First-principles data

Crystal; Symmetry; System; Method; Remark; EA [eV]
Ge2N2O(110) surface; Imm2, #44; 11.8 Å film; r2SCAN+rVV10; -; 5.07
silicon diselenide (SiSe2); I-42d, #122; (110) face, 10.6 Å film; WC; -; 4.14
γ-cuprous bromide(110) surface; F-43m, #216; 15.8 Å film; PW91; -; 4.20
gallium aluminum oxide GaAlO3; R3c, #161; (11-20) face, 9.8 Å film; GGA-PBE; -; 4.80
Al4GaP4As(11-20) surface; R3m, #160; 7.8 Å film; HSE06 hybrid DFT; -; 4.02
Sb2Se2Te; -; isolated sheet; HSE06 hybrid DFT; doubtful; 4.03
W3S4Se2; Cm; sheet, 1 layer; PBE+D3(BJ); doubtful; 3.35
GeSSe; -; isolated sheet; GGA-PBEsol; doubtful; 5.90